* a free-standing (101) film of 8 cation layers cut from polar orthorhombic (Pca21) Hf0.5Zr0.5O2, polar axis c, Hf and Zr in alternate planes, with 3 H2O taken up on each face and 1 × (H⁺ taken off on the positive face and H⁺ added on the negative face) per 37 Å² cell: r²SCAN+rVV10 (remark: not checked against measurements) mean bond length of OH bound to 2 cations (at the polarization's positive face) 2.28 Å, mean Bader charge of OH bound to 2 cations (at the polarization's positive face) -0.71 e, mean bond length of OH bound to 3 cations (at the polarization's positive face) 2.29 Å, mean Bader charge of OH bound to 3 cations (at the polarization's positive face) -0.69 e, mean bond length of H2O bound to 1 cation (at the polarization's positive face) 2.25 Å, mean Bader charge of H2O bound to 1 cation (at the polarization's positive face) 0.00 e
* m-HfO2 (010) slab in vacuum (P21/c, 6 cation layers), with 1 HCl taken up on each face per 26 Å² cell: r²SCAN+rVV10 (remark: not checked against measurements) mean bond length of OH bound to 2 cations (at the surface) 2.12 Å, mean Bader charge of OH bound to 2 cations (at the surface) -0.67 e
* m-ZrO2 (010) slab in vacuum (P21/c, 6 cation layers), with 1 NH3 taken up on each face per 27 Å² cell: r²SCAN+rVV10 (remark: not checked against measurements) mean bond length of OH bound to 2 cations (at the surface) 2.18 Å, mean Bader charge of OH bound to 2 cations (at the surface) -0.71 e